Calculations on the dissociation of gas-phase PCl⁺ into P⁺ and Cl with ωB97M-V//ωB97X-D3(BJ) (remark: not checked against measurements) yield a dissociation energy at 0 K of 4.65 eV. With ωB97M-V//ωB97X-D3(BJ), we obtain for SiCl(OH)₃⁺ → Si(OH)₃⁺ + Cl (gas phase) (remark: not checked against measurements) a dissociation energy at 0 K of 0.77 eV. Calculations on the gas-phase dissociation SnMe3(SiCl3)⁻ → SnMe2(SiCl3) + CH3⁻ with ωB97M-V//ωB97X-D3(BJ) (remark: not checked against measurements) yield a dissociation energy at 0 K of 3.41 eV. Calculations on the gas-phase dissociation SnH3(OiPr)⁻ → SnH2(OiPr) + H⁻ with ωB97M-V//ωB97X-D3(BJ) (remark: not checked against measurements) yield a dissociation energy at 0 K of 2.37 eV.